Computed values

Within PBE, Ni3Co3FeMn (P-4m2) is found to have a heat of formation of -0.02 eV atom⁻¹.
Zn3SeTe2 (Immm) was studied in PBEsol, where its heat of formation equals -0.23 eV atom⁻¹.
TaMo3S8 (P-6m2) was studied in r2SCAN+rVV10 (remark: doubtful: it includes the strain energy of another functional's geometry), where its heat of formation equals -1.09 eV atom⁻¹.
ZrSi2N4 (Cc) was studied in PBE, where its heat of formation equals -1.04 eV atom⁻¹.